Computed values

MgZnAl4S8 [F-43m], (100) surface by DFT-r2SCAN → surface energy σ 0.6 J m-2
BAs [P63mc], (21-30) surface by DFT-r2SCAN → surface energy σ 1.5 J m-2
ScTi₂Ru₃ [No. 164], (0001) surface by DFT-r2SCAN → surface energy σ 2.5 J m-2
Na₅InSe₄ [No. 61], (110) surface by r²SCAN+rVV10 → surface energy σ 0.4 J m-2